Calculated properties

an isolated pair of neutral Te and Ta atoms, lowest electronic state found, classical scattering by the repulsive part of the potential, by centre-of-mass energy; scalar-relativistic ωB97M-V (remark: not checked against measurements); cross section for momentum transfer at an energy of 100 eV: 5.76 Å²; cross section for momentum transfer at an energy of 300 eV: 3.69 Å²; cross section for momentum transfer at an energy of 1000 eV: 2.09 Å²; cross section for momentum transfer at an energy of 3000 eV: 1.18 Å²